Within PBE, the (11-20) surface plane of Pb₂CGe [R3m, #160] (thickness t = 6.1 Å) (remark: doubtful: it includes the strain energy of another functional's geometry) is found to have a specific surface energy of -0.3 J/m2.